- Y$_{6}$PdPtZn$_{4}$ intermetallic (space group Pmmm, #47), superlattice, 1/1 stacking: PET-OMat-S (machine-learned potential) volume 22.4 Å³/atom